Computed values

We ran SevenNet-0 (machine-learned potential) on CrCl$_{2}$ (chromous chloride) (Pnn2) and found that its E$_{f}$ is -1.1 eV/atom. As measured, CrCl2 (orthorhombic, Pnnm) has a formation enthalpy of -395.4 kJ/mol (298 K).
We ran GGA-PBE on MoRu (R-3m) (remark: doubtful: it includes the strain energy of another functional's geometry) and found that its E$_{f}$ is 0.1 eV/atom.
When Sr2ZrTiO6 (Amm2) is calculated with WC, the E$_{f}$ is -3.4 eV/atom.
When Nb$_{4}$Ta$_{2}$AsP$_{5}$ (Imm2) is calculated with r²SCAN, the E$_{f}$ is -1.0 eV/atom.